BP [F-43m] (in tension along [110], other stresses relaxed) was studied in r2SCAN (remark: past the first instability in r2SCAN), where its B-P bond length (most elongated bond of this type) under a tensile strain of 22.5% equals 2.220 Å, its B-P bond length (most elongated bond of this type) under a tensile strain of 25% equals 2.250 Å, its B-P bond length (most elongated bond of this type) under a tensile strain of 27.5% equals 2.280 Å, its B-P bond length (most elongated bond of this type) under a tensile strain of 30% equals 2.309 Å and its B-P bond length (most elongated bond of this type) under a tensile strain of 32.5% equals 2.339 Å.